{"compound": "clean (010) face of orthorhombic NiSi (Pnma, shortest axis b)", "system": "surface Ni atom (bonded to 5 Si, and to 2 C of the adsorbate; 0.2 Å above the adsorbate-free surface's top heavy atom) beside reacted MgCp2 (split into C5H5Mg (on Ni) and C5H5 (on Ni and Si)), at a coverage of 0.89/nm²", "method": "PBEsol ΔSCF on r²SCAN+rVV10 geometries", "remark": "its lab check passed, but had no case like this; the thin slab distorts; the surface is metastable, as it has a lower form; other products may be lower", "Ni 2p3/2 core-level shift with respect to the substrate line [eV]": -0.84}